Simulation summary

Calculations on Ba dopant on the Al sublattice at the (10-10)-plane 180° domain wall in wurtzite AlN (zigzag IDB* wall, defect charge q = -1, A<sub>wall</sub> = 93 Å² per defect) with r2SCAN on r2SCAN+rVV10 geometries (remark: not checked against measurements; a deeper place may be missing; uncorrected for its images' field, which can attract the wall) yield an energy of attraction between the defect and the domain wall (negative if they repel) of 0.118 eV.
With B2GP-PLYP-D3(BJ)//ωB97X-D3(BJ), we obtain for gaseous GaH(OtBu) (name: (tert-butoxo)hydridogallium) (remark: not checked against measurements) an IE_v of 7.68 eV, an IP_ad of 6.67 eV, a vertical electron affinity (VEA) of 0.93 eV, an adiabatic electron affinity E<sub>ea</sub> of 1.44 eV and an anion VDE of 1.92 eV.